Compound & Space group & Method & Result \\
\hline
Ni4SeTe3 & P4mm & LDA & volume per atom 18.6 Å³/atom \\
Rb2LiRhBr6 & P-3m1 & HSE06@PBE & calculated Eg 2.92 eV \\